Cl on O's site in amorphous InGaZnO4 of low density (5.24 g/cm³), at an O site originally bonded to Ga at 1.84 Å, Ga at 1.84 Å, Zn at 2.04 Å by DD-PBE0 (remark: a learned potential made the glass; not checked against measurements; one site in one model) → Fermi level, counted upwards from the conduction band minimum, at which the ion takes two electrons and parts into a neutral O vacancy and a distant ion (charge +1) -0.37 eV
single F-for-O substitution in an amorphous oxide with cation composition In:Ga:Zn = 1:3:6, at the oxygen site bound to gallium at 1.82 and 1.90 Å and to zinc at 2.02 Å before defect formation by r2SCAN meta-GGA (remark: a learned potential made the glass; not checked against measurements; one site in one model) → Fermi level, counted upwards from the conduction band minimum, at which the ion takes two electrons and parts into a neutral O vacancy and a distant ion (charge +1) 0.15 eV
Cl on O's site in amorphous In-Ga-Zn oxide (In:Ga:Zn = 3:2:1), at an O site originally bonded to Ga at 1.89 Å, Zn at 1.94 Å, In at 2.18 Å, In at 2.49 Å by r2SCAN meta-GGA (remark: a learned potential made the glass; not checked against measurements; one site in one model; includes a lasting rearrangement of the glass) → Fermi level, counted upwards from the conduction band minimum, at which the ion takes two electrons and parts into a neutral O vacancy and a distant ion (charge +1) 0.91 eV
F on O's site in amorphous In-Ga-Zn oxide (In:Ga:Zn = 2:1:1), at an O site originally bonded to Ga at 1.84 Å, Zn at 1.86 Å, In at 2.14 Å by HISS (remark: a learned potential made the glass; not checked against measurements; one site in one model; includes a lasting rearrangement of the glass) → Fermi level, counted upwards from the conduction band minimum, at which the ion takes two electrons and parts into a neutral O vacancy and a distant ion (charge +1) 0.37 eV
single Cl-for-O substitution in an amorphous oxide with cation composition In:Ga:Zn = 1:1:4, site average by HSE06 (relaxed in HSE06) (remark: a learned potential made the glass; not checked against measurements; the sites that gave a value needn't be typical) → Fermi level, counted upwards from the conduction band minimum, at which the ion takes two electrons and parts into a neutral O vacancy and a distant ion (charge +1) 0.27 eV